Simulation summary

amorphous InGaZnO4 with a low mass density of 5.24 g cm⁻³, O atom (bonded to 2 In and 1 Ga; to 2 In, 1 Ga and 1 Zn without the defect; 3.08 Å from the defect) at interstitial H (charge +1; as a hydroxyl; nearest metals In at 2.4 Å, In at 2.6 Å, Ga at 2.9 Å, Ga at 3.0 Å and Zn at 3.2 Å) by r²SCAN (remark: such values missed their lab check; a learned potential made the glass) => ¹⁷O quadrupole coupling constant (C_Q) 2.58 MHz, asymmetry parameter of the nuclear quadrupole interaction 0.37